Computed values

When VMnRu2 [Fm-3m, No. 225] is calculated with DFT-PBE, the total magnetic moment per atom is 1.0 μB/atom. When SrAlBO4 [P63] is calculated with DFT-r2SCAN, the total magnetic moment per atom is 0.0 μB/atom. When CsPb2LaF8 [P-3m1, No. 164] is calculated with DFT-HSE06, the total magnetic moment per atom is 0.0 μB/atom. We ran r2SCAN+D4 on NH4P4NH2I8 [P1, No. 1] and found that its total magnetic moment per atom is 0.0 μB/atom. When CsPd2As2 [I4/mmm, No. 139] is calculated with DFT-r2SCAN, the total magnetic moment per atom is 0.0 μB/atom. We ran DFT-PBE on huntite-type gadolinium aluminum borate and found that its total magnetic moment per atom is 0.3 μB/atom. We ran DFT-r2SCAN on BaAlBO4 [F-43m] and found that its total magnetic moment per atom is 0.0 μB/atom. When BaSnP [P4/nmm] is calculated with r2SCAN+rVV10, the total magnetic moment per atom is 0.0 μB/atom.